DFT results

Q: What does GFN1-xTB (tight binding) give for Sn₅Si₃Ge₂ in Cm?
A: The energy of mixing from SnGe and SnSi in the Cm structure is -52.79 meV/atom.